First-principles data

With DFT-HSE06, we obtain for CuTaSn (P6_3/mmc, No. 194) a theoretical bandgap of 0.0 eV. Calculations on RbLiCd3O4 (Cm, No. 8) ([010] axis strained uniaxially by -0.5%) with GW (G0W0@HSE06) yield a theoretical bandgap of 2.3 eV. With MS2, we obtain for MgCdHg4Te6 (P3m1, No. 156) (+1.5% biaxial strain in (0001), no Poisson relaxation) a theoretical bandgap of 0.0 eV. With N12-SX, we obtain for MnSnF6 (P-1) (on the lattice of CuSnF6) a theoretical bandgap of 3.3 eV. Calculations on CsRbV2N4 (F-43m) (+2% uniaxial strain along [110], other dimensions held) with MS1 yield a theoretical bandgap of 0.8 eV. Calculations on ordered Ga0.75Al0.25P0.75Sb0.25 (R3m, No. 160) (in the unit cell of Ga3AlP3As) with DFT-HSE06 yield a theoretical bandgap of 0.8 eV. Calculations on Ag3SnF7 (Cm, No. 8) with r2SCAN+rVV10 yield a theoretical bandgap of 1.2 eV. Calculations on ordered In0.5Ga0.25Al0.25Sb0.75As0.25 (P1, No. 1) ((001) biaxial strain, ε = +2%) with DFT-HSE06 yield a theoretical bandgap of 0.6 eV.